DFT results

| compound | symmetry | method | formation energy per atom [eV per atom] |
|---|---|---|---|
| Ca2RuRhSi2 | P-4m2 | r²SCAN | -0.83 |
| HfInH | P-6m2 | r²SCAN | -0.43 |